Simulation summary

AlV2N (P63/mmc, #194), (11-20) slab, 4.3 Å thick film; r2SCAN+D3(BJ); surface formation energy: 2.8 J m-2
SrSi2-type BaSi2, Y_Ba defect, 1 of 8 replaced; N12; substitutional energy: -0.1 eV
WRh3 (P63/mmc), V substituting for W, 1 in 6; PET-OMat-S (machine-learned potential); substitutional energy: -0.4 eV
RhNaS2 (P-3m1, #164), (11-20) slab, 5.4 Å thick film; DFT-PBEsol; surface formation energy: 1.1 J m-2